With HSE06+D3, we obtain for a sheet of NaCN4H3O in Pmma (2 layers) an ionization potential (IP) of 7.47 eV.

Calculations on the (11-20) surface of MgCdS2 in R3m (8.1 Å film) with TASK yield an ionization potential (IP) of 6.43 eV.

Calculations on the (11-20) In2Ga3PSb4 surface in R3m (8.7 Å thick layer) with DFT-HSE06 yield an ionization potential (IP) of 5.05 eV.

Calculations on a sheet of Re2SSeTe2 in P-1 (2 ML) with DFT-r2SCAN yield an ionization potential (IP) of 5.10 eV.